formula	system	functional	remark	closest Ta-Cu approach [Å]	Bader partial charge on the Ta solute [e]	solute-induced expansion normal to the boundary (relative to the clean boundary) [Å]
fcc Cu Σ27 (115)[1-10] STGB with Ta	substituting for Cu, 1.0 solute atoms per nm²	DFT-r2SCAN	may depend on the cell's size	2.56	1.20	0.04